{"compound": "silicon (Si)", "space_group": "Fd-3m", "system": "F interstitial at the 30° Shockley partial dislocation, Burgers vector 1/6⟨112⟩, line along ⟨110⟩, glide plane (111), core structure: glide set, with its core atoms paired along the line, one defect per 15.4 Å of line", "method": "HSE06 on r²SCAN geometries", "remark": "the same calculation in r2SCAN missed its lab check", "binding energy to the dislocation (positive if they attract, Fermi level 0.16 eV above the valence band) [eV]": 0.77, "binding energy to the dislocation (positive if they attract, Fermi level 1.11 eV above the valence band) [eV]": 1.28}